Calculated properties

Q: What does DFT (r2SCAN) give for the (111) face of Hf2Cu2In (space group P42/mnm)?
A: The surface energy is 1.9 J/m².

Task: estimate the DFT (r2SCAN) result for the (100) face of ScRh2Sn2 (space group Pmmn).
Answer: surface energy 1.3 J/m²

Q: What does DFT (r2SCAN) give for the (201) face of FeAl6 (space group Cmcm) (treated as non-magnetic)?
A: The surface energy is 1.4 J/m².

Task: estimate the DFT (r2SCAN) result for the (10-10) face of WIrB4 (space group P-6m2).
Answer: surface energy 2.5 J/m²

Task: estimate the r2SCAN+rVV10 result for the (110) surface of Al2Te2Se (space group Imm2).
Answer: surface energy 0.5 J/m²

Task: estimate the r2SCAN+rVV10 result for the (02-21) face of SrCdSbH (space group P3m1).
Answer: surface energy 0.7 J/m²

Q: What does DFT (r2SCAN) give for the (10-14) face of TiTaC2 (space group R-3m)?
A: The surface energy is 1.7 J/m².

Q: What does DFT (r2SCAN) give for the (100) face of Ba7Sr5Mo4N16 (space group P21)?
A: The surface energy is 0.7 J/m².

Q: What does r2SCAN+rVV10 give for the (001) face of Ag16Sn7TcTe8S16 (space group Fmm2) (remark: may be polar)?
A: The surface energy is 0.5 J/m².

Task: estimate the r2SCAN+rVV10 result for the (10-1) face of Ga7AlSe20 (space group Cm).
Answer: surface energy 0.1 J/m²

Q: What does r2SCAN+rVV10 give for the (310) face of MgCd4S5 (space group I-4)?
A: The surface energy is 0.8 J/m².

Task: estimate the DFT (r2SCAN) result for the (331) surface of ZrTaCo4 (space group F-43m).
Answer: surface energy 2.6 J/m²

Task: estimate the DFT (r2SCAN) result for the (121) surface of MgIn2S4 (space group Imma).
Answer: surface energy 0.6 J/m²

Task: estimate the DFT (PBEsol) result for the (011) face of Nb36MnSi23 (space group Pmm2) (treated as non-magnetic).
Answer: surface energy 2.4 J/m²

Task: estimate the DFT (r2SCAN) result for the (331) face of GaAl3P4 (space group P-43m) (remark: may be polar).
Answer: surface energy 1.3 J/m²

Task: estimate the DFT (r2SCAN) result for the (001) face of AgAuSe4 (space group P21/m).
Answer: surface energy 0.3 J/m²

Q: What does r2SCAN+rVV10 give for the (110) face of CsYHgSe3 (space group Cmcm)?
A: The surface energy is 0.5 J/m².

Q: What does r2SCAN+rVV10 give for the (101) face of stannite-type Cu2HgSiTe4?
A: The surface energy is 0.5 J/m².

Q: What does DFT (r2SCAN) give for the (211) face of Ca16TiGe15O48 (space group P-1)?
A: The surface energy is 1.4 J/m².

Task: estimate the DFT (r2SCAN) result for the (11-1) face of NaCaPt2Ge (space group Cc).
Answer: surface energy 0.9 J/m²

Q: What does DFT (r2SCAN) give for the (110) face of NbAl (space group Cmmm)?
A: The surface energy is 2.3 J/m².

Q: What does DFT (r2SCAN) give for the (021) surface of MnFe14Al (space group Cmmm)?
A: The surface energy is 2.3 J/m².

Task: estimate the DFT (r2SCAN) result for the (210) face of FeB-type LaSi.
Answer: surface energy 0.9 J/m²

Q: What does r2SCAN+rVV10 give for the (213) face of Cu2BeGeTe4 (space group I-4) (remark: may be polar)?
A: The surface energy is 0.6 J/m².

Task: estimate the DFT (r2SCAN) result for the (401) surface of Ti3Pd7 (space group C2/m).
Answer: surface energy 2.0 J/m²

Q: What does r2SCAN+rVV10 give for the (11-20) surface of GdMgIn (space group P-62m)?
A: The surface energy is 1.2 J/m².

Task: estimate the DFT (r2SCAN) result for the (100) face of Sr5Bi2O2 (space group Ima2).
Answer: surface energy 0.5 J/m²

Q: What does DFT (PBEsol) give for the (100) face of BaZnBi2 (space group I4/mmm)?
A: The surface energy is 0.5 J/m².

Q: What does DFT (r2SCAN) give for the (110) face of La2MgRu2 (space group C2/c)?
A: The surface energy is 1.0 J/m².

Task: estimate the r2SCAN+rVV10 result for the (100) face of CdSnP2 chalcopyrite.
Answer: surface energy 0.8 J/m²

Task: estimate the DFT (r2SCAN) result for the (103) surface of ThAu2Al2 (space group P4/nmm).
Answer: surface energy 1.4 J/m²

Q: What does r2SCAN+rVV10 give for the (100) face of Ga3Sb(NO2)4(NO3)16 (space group I-4)?
A: The surface energy is 0.2 J/m².